formula, symmetry, case, functional, remark, result
MgZn3S4, P3m1, "+1.5% biaxial strain in the (0001) plane, other dimensions held", r²SCAN+D3(BJ), -, "energy relative to the unstrained cell 4.842 meV/atom; mean in-plane stress, positive in tension 2.504 GPa"
Sb2Se3 (antimony selenide), Pnma, -1.5% equibiaxial strain in (100), PET-OMat-S+D3(BJ) (machine-learned potential), -, "energy relative to the unstrained cell 2.812 meV/atom; mean in-plane stress, positive in tension -1.187 GPa"
wurtzite GaP, P63mc, +1.5% biaxial strain in the (0001) plane, DFT-PBE, -, "energy relative to the unstrained cell 4.969 meV/atom; mean in-plane stress, positive in tension 2.636 GPa"
NbP (niobium phosphide), I41md, +1% equibiaxial strain in (001), MACE-MPA-0 (machine-learned potential), -, "energy relative to the unstrained cell 3.748 meV/atom; mean in-plane stress, positive in tension 3.789 GPa"
Co4GeSi3, R3, uniaxial strain ε = +0.5% along [0001], DFT-PBEsol, -, "energy relative to the unstrained cell 0.231 meV/atom; uniaxial stress, positive in tension 1.478 GPa"
InN2Sc, P3m1, "(0001) in-plane biaxial strain of +1.5%, no out-of-plane cell relaxation", DFT-r2SCAN, -, "energy relative to the unstrained cell 6.621 meV/atom; mean in-plane stress, positive in tension 4.979 GPa"
WMoAl10, P312, "+2% uniaxial strain along [11-20], other dimensions held", EAM (force field), -, "energy relative to the unstrained cell 1.948 meV/atom; uniaxial stress, positive in tension 1.650 GPa"
Fe3Co, Cmmm, -0.8% uniaxial strain along [100], MEAM (force field), -, "energy relative to the unstrained cell 0.277 meV/atom; uniaxial stress, positive in tension -0.936 GPa"
Ba2O9SrTi3, Cmmm, "uniaxial [100] strain of +2.4%, laterally clamped", rigid-ion Morse (force field), -, "energy relative to the unstrained cell 6.629 meV/atom; uniaxial stress, positive in tension 6.857 GPa"
AsGa2N, P3m1, -1.2% equibiaxial strain in (0001), DFT-r2SCAN, -, "energy relative to the unstrained cell 3.251 meV/atom; mean in-plane stress, positive in tension -2.594 GPa"
MgGeN2 (magnesium germanium nitride), R3m, -1% equibiaxial strain in (0001), DFT-PBE, -, "energy relative to the unstrained cell 2.508 meV/atom; mean in-plane stress, positive in tension -3.234 GPa"
HfSnS4, P-3m1, +0.5% uniaxial strain along [11-20], PBE+D3(BJ), -, "energy relative to the unstrained cell 0.219 meV/atom; uniaxial stress, positive in tension 0.625 GPa"
HfSTe, -, "two-dimensional crystal, isotropic in-plane strain of -1.2%", PET-MAD-S 1.6 (machine-learned potential), -, "energy relative to the unstrained cell 3.241 meV/atom; mean in-plane stress, positive in tension -1.050 N/m"
As3Ga8P3Sb2, Pm, strained +3.6% in shear between [001] and [010], DFT-r2SCAN, -, energy relative to the unstrained cell 3.448 meV/atom; shear stress 1.326 GPa
hexagonal mercuric oxide, -, uniaxial strain ε = +0.75% along [1-100], PBE+D3, -, "energy relative to the unstrained cell 0.183 meV/atom; uniaxial stress, positive in tension 0.485 GPa"
LaAgOS (lanthanum silver oxysulfide), P3m1, strained +2.25% in shear between [1-100] and [0001], DFT-PBE, -, energy relative to the unstrained cell 0.323 meV/atom; shear stress 0.203 GPa
O4PtRh, Cmmm, "uniaxial [010] strain of +1.5%, laterally clamped", MACE-MPA-0 (machine-learned potential), -, "energy relative to the unstrained cell 2.590 meV/atom; uniaxial stress, positive in tension 4.800 GPa"
LuO8V2Y, I-4m2, "(001) in-plane biaxial strain of +3%, no out-of-plane cell relaxation", DFT-PBE, -, "energy relative to the unstrained cell 17.61 meV/atom; mean in-plane stress, positive in tension 6.713 GPa"
MoO9W2, Cmmm, -1.5% equibiaxial strain in (001), DFT-PBEsol, -, "energy relative to the unstrained cell 10.60 meV/atom; mean in-plane stress, positive in tension -7.301 GPa"
NaHS (sodium hydrosulfide), P21/m, strained +5.4% in shear between [001] and [010], PET-MAD-S 1.6+D3(BJ) (machine-learned potential), -, energy relative to the unstrained cell 1.422 meV/atom; shear stress 0.508 GPa
Ge2Se3Sn4Te3, P3m1, strained +4.5% in shear between [0001] and [11-20], DFT-PBEsol, -, energy relative to the unstrained cell 6.539 meV/atom; shear stress 1.804 GPa
GeSiO4, Cmmm, +1% uniaxial strain along [010], PET-OMat-S (machine-learned potential), -, "energy relative to the unstrained cell 1.125 meV/atom; uniaxial stress, positive in tension 4.031 GPa"
Fe3NRh, Pm-3m, +1.6% equibiaxial strain in (111), DFT-r2SCAN, doubtful, "energy relative to the unstrained cell -1.190 meV/atom; mean in-plane stress, positive in tension -0.503 GPa"
periclase (magnesium oxide), -, "(111) in-plane biaxial strain of +4.5%, no out-of-plane cell relaxation", DFT-PBEsol, -, "energy relative to the unstrained cell 43.40 meV/atom; mean in-plane stress, positive in tension 15.40 GPa"
Sc2SeTe, P3m1, -0.8% equibiaxial strain in (0001), PBE+D3(BJ), -, "energy relative to the unstrained cell 0.966 meV/atom; mean in-plane stress, positive in tension -0.766 GPa"
Br5CsIPdRb, Imm2, strained +1.5% in shear between [010] and [100], PET-OMat-S (machine-learned potential), -, energy relative to the unstrained cell 0.115 meV/atom; shear stress 0.067 GPa
Cs2HfS3, P21/m, "-2.25% uniaxial strain along [001], other dimensions held", DFT-PBEsol, -, "energy relative to the unstrained cell 2.714 meV/atom; uniaxial stress, positive in tension -1.293 GPa"
CdZnSn4O10, Amm2, -1% biaxial strain in the (010) plane, MACE-MPA-0 (machine-learned potential), -, "energy relative to the unstrained cell 1.820 meV/atom; mean in-plane stress, positive in tension -2.087 GPa"
Cd4SSe2Te, P3m1, +3% equibiaxial strain in (0001), DFT-PBEsol, -, "energy relative to the unstrained cell 11.80 meV/atom; mean in-plane stress, positive in tension 2.246 GPa"
CoFe2Ni2, R-3m, -0.75% equibiaxial strain in (0001), MACE-MPA-0 (machine-learned potential), -, "energy relative to the unstrained cell 1.504 meV/atom; mean in-plane stress, positive in tension -2.874 GPa"
InGaAlN3, Cc, "+2.4% biaxial strain in the (100) plane, other dimensions held", DFT-PBEsol, -, "energy relative to the unstrained cell 16.07 meV/atom; mean in-plane stress, positive in tension 8.866 GPa"
F4ScTl, P4/mmm, uniaxial strain ε = +3% along [001], PET-MAD-S 1.6 (machine-learned potential), -, "energy relative to the unstrained cell 3.469 meV/atom; uniaxial stress, positive in tension 1.975 GPa"